Calculated properties

Q: What does r2SCAN+rVV10 give for a C atom (in CH3; bonded to 3 H, and to Si of the surface) of reacted GaMe3 (split into C2H6Ga (on O) and CH3 (on Si)) on amorphous SiO2 with a surface Si-CH3 density of 4.1 nm⁻² (surface coverage 0.69 nm⁻²) (remark: one small patch, and a learned potential made the glass; other products may be lower)?
A: The bond distance R(C–H) is 1.09 angstrom, the length of the C-Si bond to the substrate is 1.86 angstrom and the height relative to the topmost heavy atom of the surface before adsorption is -0.5 angstrom.

Q: What does r2SCAN+rVV10 give for a C atom (bonded to 2 H, O and C) of intact adsorbed EtOH on bare a-InGaZnO4 (surface coverage 0.86 nm⁻²) (remark: one small patch, and a learned potential made the glass)?
A: The bond distance R(C–H) is 1.09 angstrom, the bond distance R(C–O) is 1.45 angstrom, the d_C-C is 1.51 angstrom and the height relative to the topmost heavy atom of the surface before adsorption is 1.4 angstrom.

Q: What does r2SCAN+rVV10 give for a C atom (bonded to H, 2 C and Ru; one of 5 alike) of intact adsorbed (benzene)(1,3-cyclohexadiene)ruthenium on bare Ru(0001) surface (surface coverage 0.99 nm⁻²) (remark: partly dissociated, with a bond stretched by over 18%; at best metastable, as a reacted form is lower)?
A: The bond distance R(C–H) is 1.09 angstrom, the minimum C–C bond length is 1.43 angstrom, the upper end of the C–C bond-length range is 1.51 angstrom, the bond distance R(C–Ru) is 2.15 angstrom and the height relative to the topmost heavy atom of the surface before adsorption is 3.4 angstrom.

Task: estimate the r2SCAN+rVV10 result for a C atom (in C2H4O; bonded to H, O and C, and to Si of the surface) of reacted MeCHO (inserted into a surface Si-Si bond) on Si(100)-(2×1), with one Cl on each dimer atom (coverage 0.85 per nm²) (remark: other products may be lower).
Answer: bond distance R(C–H) 1.10 angstrom, bond distance R(C–O) 1.44 angstrom, d_C-C 1.51 angstrom, length of the C-Si bond to the substrate 1.89 angstrom and height relative to the topmost heavy atom of the surface before adsorption -0.5 angstrom

Q: What does r2SCAN+rVV10 give for a C atom (in C3H7Cl2Si; bonded to 3 H and C) of the adsorbed product of the step O-H* + Si(nPr)Cl3 → O-Si(nPr)Cl2* + HCl on hydroxylated monoclinic HfO2(-111), with 2.3 terminal OH and 2.3 bridging OH per nm² (coverage 0.76 per nm²) (remark: the product may have lower forms)?
A: The bond distance R(C–H) is 1.09 angstrom, the d_C-C is 1.53 angstrom and the height relative to the topmost heavy atom of the surface before adsorption is 4.4 angstrom.

Task: estimate the r2SCAN+rVV10 result for a C atom (bonded to 3 H and C; one of 4 alike) of intact adsorbed SiH3(NiPr2) on bare Mo(110) surface (surface coverage 0.89 nm⁻²) (remark: at best metastable, as a reacted form is lower).
Answer: bond distance R(C–H) 1.09 angstrom, d_C-C 1.52 angstrom and height relative to the topmost heavy atom of the surface before adsorption 3.7 angstrom

Task: estimate the r2SCAN+rVV10 result for a C atom (bonded to 3 H and C; one of 2 alike) of intact adsorbed SiH3(NEt2) on bare RuAl(110) (coverage 1.00 per nm²) (remark: at best metastable, as a reacted form is lower).
Answer: bond distance R(C–H) 1.09 angstrom, d_C-C 1.51 angstrom and height relative to the topmost heavy atom of the surface before adsorption 3.6 angstrom

Task: estimate the r2SCAN+rVV10 result for a C atom (bonded to 2 H, O and C) of intact adsorbed BuOH on OH-terminated amorphous Al2O3 (7.2 OH nm⁻²) (surface coverage 0.90 nm⁻²) (remark: one small patch, and a learned potential made the glass; the surface is metastable, as it has a lower form).
Answer: bond distance R(C–H) 1.09 angstrom, bond distance R(C–O) 1.46 angstrom, d_C-C 1.51 angstrom and height relative to the topmost heavy atom of the surface before adsorption 0.9 angstrom

Task: estimate the r2SCAN+rVV10 result for a C atom (in C6H5CoO; bonded to H, 2 C and Co; one of 5 alike) of reacted CoCp(CO)2 (split into C6H5CoO (on W) and CO (on W)) on bare W(110) surface (surface coverage 0.88 nm⁻²) (remark: other products may be lower).
Answer: bond distance R(C–H) 1.08 angstrom, d_C-C 1.42 angstrom, bond distance R(C–Co) 2.07 angstrom and height relative to the topmost heavy atom of the surface before adsorption 3.9 angstrom

Task: estimate the r2SCAN+rVV10 result for a C atom (in C7H18NSi, which has no bond to the surface; bonded to 3 H and Si; C-Si 1.85 Å; one of 2 alike) of reacted trimethyl(pyrrolidino)silane (turned into C7H18NSi (with H from the slab, with no bond to the surface)) on TiN(111), with a full layer of O in the places of the next N, and H on one O in three (coverage 1.08 per nm²) (remark: an idealized termination; other products may be lower).
Answer: bond distance R(C–H) 1.09 angstrom and height relative to the topmost heavy atom of the surface before adsorption 2.8 angstrom

Task: estimate the r2SCAN+rVV10 result for a C atom (in C4H12NSi; bonded to 3 H and Si; one of 2 alike) of reacted SiMe3(NMe2) (split into C4H12NSi (on Al and N) and CH3 (on Al)) on bare AlN(10-10) (coverage 1.08 per nm²) (remark: other products may be lower).
Answer: bond distance R(C–H) 1.09 angstrom, bond distance R(C–Si) 1.87 angstrom and height relative to the topmost heavy atom of the surface before adsorption 2.8 angstrom

Task: estimate the r2SCAN+rVV10 result for a C atom (bonded to 3 H and N; one of 3 alike) of intact adsorbed AlH3(NMe3) on bare, unpassivated (110) NiAl (surface coverage 1.08 nm⁻²).
Answer: bond distance R(C–H) 1.09 angstrom, bond distance R(C–N) 1.48 angstrom and height relative to the topmost heavy atom of the surface before adsorption 4.4 angstrom

Task: estimate the r2SCAN+rVV10 result for a C atom (bonded to H and 3 F) of intact adsorbed CHF3 on bare (001) surface of C54-TiSi2 (surface coverage 0.64 nm⁻²) (remark: the thin slab distorts; the surface is metastable, as it has a lower form).
Answer: bond distance R(C–H) 1.09 angstrom, minimum bond distance r_min(C–F) 1.32 angstrom, longest C–F bond length 1.39 angstrom and height relative to the topmost heavy atom of the surface before adsorption 3.2 angstrom

Task: estimate the r2SCAN+rVV10 result for a C atom (bonded to 3 H and C) of intact adsorbed acetic acid on clean Si0.5Ge0.5(100)-p(2×2) with buckled dimers (surface coverage 0.82 nm⁻²) (remark: one random arrangement of the alloy).
Answer: bond distance R(C–H) 1.09 angstrom, d_C-C 1.48 angstrom and height relative to the topmost heavy atom of the surface before adsorption 3.1 angstrom

Q: What does r2SCAN+rVV10 give for a C atom (bonded to H, 2 C and La; C-C 1.41 Å, C-La 2.85 Å; one of 6 alike) of gaseous tris(isopropylcyclopentadienyl)lanthanum (La(iPrCp)3) (in the isolated-molecule limit)?
A: The bond distance R(C–H) is 1.08 angstrom.

Q: What does DFT-r2SCAN give for a complex of a hydrogen interstitial defect and a carbon atom occupying a nitrogen lattice site in hexagonal BN (C3v-symmetric defect of charge 0, computed at the measured unit-cell dimensions)?
A: The C–H bond length at the defect is 1.108 angstrom and the total spin moment m_spin is 0 μ_B.